## tetragonal BaAuIn₂Ga (I4mm), Mössbauer signal from 197Au nuclei
r2SCAN results
quadrupole splitting (Au): -0.95 mm/s
field gradient Vzz (Au): -8.95 ×10²¹ V/m²
field gradient's asymmetry (Au): 0.00

## RuIrF6 (P312), 193Ir Mössbauer spectrum
r2SCAN results
quadrupole splitting (Ir): -0.17 mm/s
field gradient Vzz (Ir): -1.09 ×10²¹ V/m²
field gradient's asymmetry (Ir): 0.00

## tetragonal Mn₇AuN₂ (P4/mmm), Mössbauer signal from 197Au nuclei
r2SCAN results
quadrupole splitting (Au): -0.01 mm/s
field gradient Vzz (Au): -0.088 ×10²¹ V/m²
field gradient's asymmetry (Au): 0.00

## triclinic C₁₅H₁₇AuBrN₅ (P1̄), Mössbauer signal from 197Au nuclei
r2SCAN+rVV10 results
quadrupole splitting (Au): -10.80 mm/s
field gradient Vzz (Au): -102 ×10²¹ V/m²
field gradient's asymmetry (Au): 0.06

## monoclinic Ca₈IrSn₂ (C2/m), Mössbauer signal from 193Ir nuclei
r2SCAN results
quadrupole splitting (Ir): 1.09 mm/s
field gradient Vzz (Ir): 6.53 ×10²¹ V/m²
field gradient's asymmetry (Ir): 0.72

## PdIrTe6 (R-3), 193Ir Mössbauer spectrum
r2SCAN+rVV10 results
quadrupole splitting (Ir): -0.51 mm/s
field gradient Vzz (Ir): -3.33 ×10²¹ V/m²
field gradient's asymmetry (Ir): 0.00

## tetragonal LaAuH (P4/nmm), Mössbauer signal from 197Au nuclei
r2SCAN results
quadrupole splitting (Au): -0.51 mm/s
field gradient Vzz (Au): -4.79 ×10²¹ V/m²
field gradient's asymmetry (Au): 0.00

## orthorhombic MgZrAuIn (Pmmm), Mössbauer signal from 197Au nuclei
r2SCAN results
quadrupole splitting (Au): 1.52 mm/s
field gradient Vzz (Au): 13.4 ×10²¹ V/m²
field gradient's asymmetry (Au): 0.65